DFT results

Mn substituting for Cu at the coincidence interface of Al-terminated θ-CuAl2(001) with Ta-terminated WC-type TaN(0001), one solute atom per 1.08 nm², matched at 3:15 surface cells, rotated by 15°, TaN strained by 0.1% and -3.7% / RPBE (remark: not checked against measurements; an idealized interface, with no sites tried inside the TaN) / minimum segregation energy over all sites, relative to a substitutional site in bulk CuAl₂ (negative if bound): -0.37 eV
Mo occupying a Cu site at the coincidence-site-lattice Σ5 (310)[001] symmetric tilt boundary in θ-CuAl₂, A = 0.91 nm² per solute / DFT (PBEsol) (remark: not checked against measurements; a lower, rearranged form isn't counted; may depend strongly on the coverage) / minimum segregation energy over all sites, relative to a substitutional site in bulk CuAl₂ (negative if bound): 0.03 eV